Simulation summary

compound & system & theory & remark & result \\
\hline
O vacancy with 2 added F near the a-SiO2/a-InGaZnO4 interface (model 2) & 0.4 Å from interface 1 on the amorphous SiO2 side & HISS & one site in one model; includes a wider rearrangement of the stack; not checked against measurements & E_bind(2 F) referenced to free atoms, positive for binding, q = 0 for both initial and final states 9.77 eV; energy released on binding 2 free F atoms, for EF = E_VBM of amorphous InGaZnO4 5.55 eV; binding energy of 2 F relative to free atoms (positive = bound), with the Fermi level at midgap of amorphous InGaZnO4 9.10 eV; total detachment energy of 2 F to free atoms, Fermi level at the conduction band edge of amorphous InGaZnO4 9.77 eV \\
near-interfacial V_O defect containing 2 added F atoms, a-Al2O3 on a-InGaZnO4 & 1.5 Å from interface 1 on the amorphous InGaZnO4 side & DFT-HSE06 & one site in one model; a nearby site is lower; a lower state of another sort isn't counted; a lower structure may be missing; not checked against measurements & energy released on binding 2 free F atoms, for EF = E_VBM of amorphous InGaZnO4 4.14 eV; binding energy of 2 F relative to free atoms (positive = bound), with the Fermi level at midgap of amorphous InGaZnO4 6.77 eV; total detachment energy of 2 F to free atoms, Fermi level at the conduction band edge of amorphous InGaZnO4 9.39 eV \\